Calculations on Zn5Ag (Cmmm) with HSE12s yield a lowest optical phonon at the zone centre (negative if imaginary) of 80.62 cm⁻¹.

With r2SCAN, we obtain for SrHg2InBi (C2/m) (-1% biaxial strain in the (010) plane) a longest distance from Sr to its first shell of neighbours of 4.030 Å and a strain normal to the (010) plane of 1.074 %.